Simulation summary

Formula; System; Method; Remark; Electron-impact TICS at 100 eV [Å²]; Electron-impact TICS at 200 eV [Å²]; Electron-impact TICS at 500 eV [Å²]; Electron-impact TICS at 1000 eV [Å²]
gaseous TiH3Cl; name: chlorotrihydridotitanium; binary-encounter-Bethe (BEB) theory on G0W0 levels//ωB97X-D3(BJ); not checked against measurements; 8.17; 6.41; 3.74; 2.26